Computed values

compound	symmetry	system	theory	remark	result
monoclinic HfO₂	#14	Zr_Hf–Mg_Hf pair, q = -1, S = 1/2, approximately C1 symmetry	PBEsol on HSE06 geometries	this charge is never the stable one	sum of Hf atomic spin populations -0.03 electrons; sum of Mg atomic spin populations 0.00 electrons; sum of O atomic spin populations 1.04 electrons; sum of Zr atomic spin populations 0.00 electrons
ZrHfO₄	#7	Y_Hf–Mg_Hf pair, polar orthorhombic phase, alternating Hf/Zr (001) layers, charge state 0, S = 1/2, approximately C1 symmetry	DD-PBE0 on HSE06 geometries	a lower, rearranged state exists	sum of Hf atomic spin populations -0.01 electrons; sum of Mg atomic spin populations 0.00 electrons; sum of O atomic spin populations 1.03 electrons; sum of Y atomic spin populations 0.00 electrons; sum of Zr atomic spin populations -0.02 electrons
HfSiO4	I41/amd	Si on Hf's site next to Y on Hf's site, charge -2, spin 1/2, about C1 symmetry	DD-PBE0 on HSE06 geometries	-	sum of Hf atomic spin populations 0.01 electrons; sum of O atomic spin populations 0.34 electrons; sum of Si atomic spin populations 0.65 electrons; sum of Y atomic spin populations 0.00 electrons